First-principles data

[HISS] C10H3Br2Cl2IN2 (P1), P = 1 GPa: calculated VBM–CBM gap = 4.32 eV
[DFT-r2SCAN] Zr3Co8In (P3m1), without spin polarization: V/N = 13.3 Å³ per atom
[DFT-PBEsol] Ac2HfN2S2 (I4/mmm): lowest optical-branch frequency at the BZ center (negative for an imaginary mode) = 74.18 1/cm
[WC] PbHgS2 (P3m1): single-crystal elastic constant C33 = 89.76 GPa, single-crystal elastic constant C44 = 8.52 GPa, Poisson's ratio (Hill) = 0.387, longitudinal acoustic velocity (polycrystalline average) = 3.121 km/s, S-wave velocity of the polycrystalline material = 1.343 km/s, Debye temperature ΘD from the average sound velocity = 151.7 K
[GW (G₀W₀@HSE06)] Al3NO7 (R3m): calculated VBM–CBM gap = 6.47 eV
[DFT-HSE06] Cd5ZnS3Te3 (Cm): calculated VBM–CBM gap = 1.53 eV
[optPBE-vdW] Cd2SiO4 (Pbam): V/N = 11.3 Å³ per atom
[DFT-r2SCAN] NiWSb2 (P63/mmc): heat of formation = 0.23 eV atom⁻¹
[MS-PBEl] Co5Al (P-62m), (0001) in-plane biaxial strain of -1%: electronic DOS in a window of about ±0.2 eV centered on the Fermi energy = 0.829 states/eV per atom, spin polarization near EF = -55.13 %, largest local magnetic moment (spin contribution) = 1.647 Bohr magnetons
[DFT-PBEsol] TaMnPd6 (P-6m2): V/N = 14.6 Å³ per atom
[DFT-r2SCAN] TiW2CrN4 (P3m1), -2.4% biaxial strain in the (0001) plane: electronic DOS in a window of about ±0.4 eV centered on the Fermi energy = 0.483 states/eV per atom, E(ε) − E(0) = 28.58 meV/atom, direction-averaged in-plane stress σip (positive for tension) = -20.42 GPa
[DFT-PBEsol] ordered Cd0.125Mg0.875S0.625Se0.375 (P3m1): orientationally averaged effective hole mass (harmonic average) = 0.721 m_0
[DFT-r2SCAN] Rb5AgAs2 (R-3m): orientationally averaged effective hole mass (harmonic average) = 1.255 m_0, polycrystalline shear modulus in the Voigt-Reuss-Hill approximation = 6.69 GPa, aggregate Young's modulus Y (VRH) = 17.80 GPa, single-crystal elastic constant C11 = 31.25 GPa, single-crystal elastic constant C12 = 15.35 GPa
[SCAN+rVV10] MoMn2Al5 (I4/mmm), -1.5% [100] uniaxial strain: magnetic moment = 0.63 Bohr magnetons per atom
[MACE-MPA-0 (machine-learned potential)] TiRuNi3Ga3 (Amm2) (remark: without LO-TO splitting): highest Γ-point phonon frequency = 253 1/cm
[HSE06+D3(BJ)] C6H6N2OTe2 (P21) (remark: doubtful: it includes the strain energy of another functional's geometry): heat of formation = 0.08 eV atom⁻¹